ordered Sn2.5Ge0.5Si2C [Cm], +2% (001) biaxial strain by DFT-r2SCAN => lowest Γ-point phonon frequency excluding acoustic modes (imaginary reported as negative) 64.81 1/cm
TaPd6Sn [P4/mmm] by DFT-HSE06 (remark: without LO-TO splitting) => maximum zone-center phonon frequency (no LO-TO splitting) 215 1/cm
SbNO [P-4] by mBJ => calculated band-gap energy 2.41 eV
HfV2O [Cmmm] by DFT-r2SCAN => ΔH_f -1.17 eV/atom
TaMoPd10 [C2/m] by DFT (LDA) (remark: doubtful: it includes the strain energy of another functional's geometry) => ΔH_f -0.25 eV/atom
MoPtNi2 [I4/mmm] by rev-vdW-DF2 => V/N 13.0 Å3/atom
ordered CaCuSb0.25As0.75 [I4mm] by DFT (LDA) => V/N 19.1 Å3/atom
Rb5CuSb2 [R-3m] by PET-OMat-S+D3(BJ) (machine-learned potential) => ΔH_f -0.32 eV/atom
SrMg3Si2 [Pn-3m] by DFT-PBEsol => G_VRH 17.61 GPa, VRH Young's modulus 46.56 GPa, highest Gamma-point phonon wavenumber of the calculated cell 314.9 1/cm, formation energy referenced to the Fm-3m phases of Mg2Si and Sr2Si 158.7 meV per atom, Poisson's ratio from the Hill-averaged bulk and shear moduli 0.322, longitudinal acoustic velocity (polycrystalline average) 5.334 km s⁻¹
KSrP [R-3m] by PET-OMat-S (machine-learned potential) => elastic constant C44 16.29 GPa, Poisson's ratio from the Hill-averaged bulk and shear moduli 0.275, longitudinal acoustic velocity (polycrystalline average) 4.165 km s⁻¹, transverse elastic wave velocity in the polycrystal 2.322 km s⁻¹, Debye temperature from elastic wave velocities 236.1 K
LaAu2ZnAl2 [P-3m1] by WC => mean density of states in a window of roughly ±0.2 eV centred on E_F 0.533 states/eV per atom
KLiMgTe2 [I-4m2] by PET-MAD-S 1.6+D3(BJ) (machine-learned potential) => V/N 29.7 Å3/atom
NiIn2 [Fm-3m] by DFT-r2SCAN => V/N 19.5 Å3/atom
IrNiCuAl [F-43m] by DFT-r2SCAN => density 11.48 g cm⁻³, mean nearest-neighbour distance 2.522 Å, lattice constant a 5.824 Å, ⟨d⟩ from the Ni site to its 8 NNs 2.522 Å
gamma-TaNO, -1.5% strain applied along the [001] axis by DFT-PBEsol => static k value 37.3
Ti2MoAlN2 [Imm2], 8 GPa by HISS => calculated band-gap energy 0.00 eV
BaSrTe2 [R3m] by rSCAN (remark: doubtful: it includes the strain energy of another functional's geometry) => ΔH_f -1.97 eV/atom
Na2LaTlI6 [R3], 3 GPa by DD-RSH-CAM => calculated band-gap energy 4.19 eV
ZnGaPO [Pca21] by DFT-PBEsol => compression modulus 100 GPa
MgRhZn [Amm2], +3% (100) biaxial strain by PET-OMAD-S (machine-learned potential) (remark: without LO-TO splitting) => maximum zone-center phonon frequency (no LO-TO splitting) 328 1/cm
Ni4AgSb [C2/m] by SOGGA11 => mean density of states in a window of roughly ±0.2 eV centred on E_F 1.095 states/eV per atom
SrRuIrSe6 [P312] by DFT-HSE06 => mean density of states in a window of roughly ±0.2 eV centred on E_F 0.219 states/eV per atom
Li3ScPd4 [Im-3m] by PET-OMAD-S (machine-learned potential) => transverse elastic wave velocity in the polycrystal 2.129 km s⁻¹, Debye temperature from elastic wave velocities 295.2 K
ZnAt2 [I-42d] by rev-vdW-DF2 => V/N 40.9 Å3/atom